Crystal	Space group	Method	Electron effective mass [electron masses]
C10H18	P2_1/c	SCC-DFTB+LJ (tight binding)	1.82